Within DFT (r2SCAN), YGaAl2 in Cmcm is found to have an average QTAIM charge of Y of 1.51 e, an average QTAIM charge of Ga of -1.49 e and an average QTAIM charge of Al of -0.01 e.

Within DFT (r2SCAN), ordered CaMg₀.₅Zn₁.₅Pt₂ in P4̄m2, #115 is found to have an average interband contribution to Im(ε) in the 800–2500 nm range of 39.

Within r2SCAN+rVV10, C₁₃H₁₂MnN₈ in P1̄, #2 is found to have a B0 of 12 GPa.

Within DFT (r2SCAN), HoNiSn in P6̄2m, #189 is found to have a ρλ product along the least favorable axis of 37.6 ×10⁻¹⁶ Ω m².